compound	symmetry	case	theory	remark	result
BiCuO2	Pma2	at 10 GPa	SevenNet-l3i5+D3(BJ) (machine-learned potential)	-	volume 12.9 Å³/atom
Fe3Co3Pd2	P4mm	-	DFT-r2SCAN	-	density of states within about 0.2 eV of the Fermi level 0.453 states/eV per atom; spin polarisation near the Fermi level -45.22 %; largest spin moment on one atom 3.144 μB
ZrNbCrC	P-6m2	-	PET-OMat-S (machine-learned potential)	-	lowest optical phonon at the zone centre (negative if imaginary) -66.23 cm⁻¹
O4Sr2Tc	I4/mmm	-	r2SCAN+rVV10	doubtful: it includes the strain energy of another functional's geometry	formation energy -2.62 eV/atom